(001) ZnVO₃ surface [No. 2], 19.9 Å film by HSE06 -> electron affinity 3.68 eV
(010) HfVO₄ surface [No. 14], 7.7 Å film by r2SCAN -> electron affinity 5.14 eV
(110) Cs₂Ga₂As₂O surface [No. 12], 11.4 Å film by r2SCAN -> electron affinity 1.46 eV
MoO₂Cl₂ [No. 26], atomically thin sheet, 2 layers by LAK -> electron affinity 5.93 eV
ScBr3, Se substituting for Br in a sheet, 16.7% Se by PBEsol (remark: doubtful) -> electron affinity 6.26 eV
(100) BeAg₂SnTe₄ surface [No. 121], 9.1 Å film by PBEsol -> electron affinity 4.38 eV
(10-10) Ca₂CdO₃ surface [No. 164], 11.7 Å film by rSCAN -> electron affinity 2.41 eV
(11-20) LiSrP surface [No. 187], 6.4 Å film by LDA -> electron affinity 3.27 eV
Bi2SSeI2, sheet by PBEsol (remark: doubtful) -> electron affinity 4.44 eV
(111) Ba₂MgH₆ surface [No. 225], 13.8 Å film by HSE06 -> electron affinity 0.78 eV
Cd2HgSeTe2 [Cmc21], (010) surface, 7.8 Å film by r2SCAN -> electron affinity 4.07 eV
(100) BaPdO₃ surface [No. 12], 9.7 Å film by HSE06 -> electron affinity 1.58 eV
(010) AgBi₂O₃F surface [No. 11], 3.5 Å film by HSEsol+SOC -> electron affinity 2.51 eV
(111) Rb₂ReI₆ surface [No. 225], 13.0 Å film by PBEsol (remark: not the ground state) -> electron affinity 4.57 eV
Mg2SeTe [R-3m], (11-20) surface, 6.0 Å film by HSE06 -> electron affinity 4.29 eV
Sr2Bi2O2Se3 [C2/m], (010) surface, 8.1 Å film by HSE12 -> electron affinity 2.54 eV
HgAsP, (11-20)-cut slab, about 9 Å thick (on the ordered crystal's own axes) by HSE06 (remark: doubtful: this k-mesh is coarse for a metal) -> electron affinity 4.41 eV
(11-20) BaPtTe surface [No. 194], 9.2 Å film by MGGAC -> electron affinity 3.08 eV
(010) YBiO₄ surface [No. 15], 5.5 Å film by vdW-DF-C09 -> electron affinity 5.40 eV
(001) K₂CdSnS₄ surface [No. 121], 10.1 Å film by optB88-vdW -> electron affinity 5.68 eV
(010) Bi₃AsS₃ surface [No. 11], 10.3 Å film by r2SCAN+D3(BJ) -> electron affinity 4.53 eV
ZrS₂Br₂, neutral S monovacancy (V(S)) (site 1 of 2) in a sheet, 30-atom cell by HISS (remark: doubtful) -> electron affinity 4.37 eV
(010) YWN₃ surface [No. 12], 5.3 Å film by HSE12s -> electron affinity 4.32 eV
HgI₂, atomically thin sheet by r2SCAN+rVV10 -> electron affinity 4.33 eV